At the HSE06 hybrid DFT level, BSCl (Pnma, No. 62) shows a computed band gap of 3.8 eV. At the r2SCAN meta-GGA level, TiTa₆Nb (Amm2, No. 38) (remark: metallic, and in good metals electrons carry most of the heat) shows a B/G of 3.25, a v_l of 4.21 km/s, a transverse speed of sound of 1.97 km/s, an average speed of sound of 2.21 km/s, a Debye characteristic temperature of 252 K and a minimum lattice thermal conductivity of 0.66 W m-1 K-1.